Calculated properties

DFT (r2SCAN) predicts that cubic Ge (germanium) [Fd-3m] (under a constant hydrostatic tension of 2 GPa, in tension along [100], other stresses relaxed, stress and strain counted from the hydrostatic state) has a true stress in tension at 15% strain of 12.7 GPa, a true stress in tension at 17.5% strain of 13.9 GPa, a true stress in tension at 20% strain of 14.9 GPa, a true stress in tension at 22.5% strain of 15.7 GPa, a true stress in tension at 25% strain of 16.3 GPa and a true stress in tension at 27.5% strain of 16.4 GPa.
RPBE predicts that ordered As-for-Si substitution (1 per 8 Si sites) in Si (elemental silicon) [Fd-3m] (neutral Si7As cell of symmetry P-43m, in tension along [111], other stresses relaxed) has a true stress in tension at 1% strain of 1.06 GPa, a true stress in tension at 2.5% strain of 2.64 GPa, a true stress in tension at 5% strain of 5.26 GPa, a true stress in tension at 7.5% strain of 7.80 GPa, a true stress in tension at 10% strain of 9.61 GPa and a true stress in tension at 12.5% strain of 10.9 GPa.
RPBE gives Mo [Im-3m] (in tension along [111], other stresses relaxed) a true stress in tension at 1% strain of 2.45 GPa, a true stress in tension at 2.5% strain of 5.85 GPa, a true stress in tension at 5% strain of 10.7 GPa, a true stress in tension at 7.5% strain of 14.9 GPa, a true stress in tension at 10% strain of 18.3 GPa and a true stress in tension at 12.5% strain of 20.8 GPa.
DFT-PBEsol predicts that trigonal SiO2 (silicon dioxide) [P3_121] (α-quartz structure, in uniaxial strain normal to (10-10), lateral lattice held) has a true stress in tension at 1.2% strain of 0.81 GPa, a true stress in tension at 3% strain of 2.06 GPa, a true stress in tension at 6% strain of 4.90 GPa, a true stress in tension at 7.5% strain of 7.15 GPa, a true stress in tension at 9% strain of 9.55 GPa and a true stress in tension at 12% strain of 15.0 GPa.